HISS predicts that ScInAl2N4 in C2/m has a CBM effective mass of 0.54 m₀.
r²SCAN gives SrAs2Se2S2 in P1 a CBM effective mass of 0.35 m₀.
HSE06+D3 gives a 2D slab of LaH2I in P-3m1, No. 164 (1L) a CBM effective mass of 1.03 m₀.
revTPSS predicts that Li3ClI2 in Imm2, No. 44 has a CBM effective mass of 0.40 m₀.